Simulation summary

monoclinic MnTi2O5 (space group C2/c) was studied in r²SCAN+U, where its compression modulus equals 175 GPa. Within r2SCAN, tetragonal ordered Mg0.5Zn0.5Pt (space group I4/mmm) is found to have a compression modulus of 165 GPa. Within r2SCAN, orthorhombic BaRu3Sn6 (space group Cmcm) is found to have a compression modulus of 73 GPa. hexagonal CeAgSn (space group P63mc) was studied in r2SCAN, where its compression modulus equals 67 GPa. Within r2SCAN, trigonal La2Pd3PtIn2 (space group P3m1) is found to have a compression modulus of 92 GPa. triclinic C16H15NO2 (space group P-1) was studied in r²SCAN+rVV10, where its compression modulus equals 10 GPa. trigonal Cs2ZrF6 (space group P-3m1) was studied in r2SCAN, where its compression modulus equals 25 GPa. monoclinic Cs2Sb4O11 (space group C2/m) was studied in r2SCAN, where its compression modulus equals 89 GPa.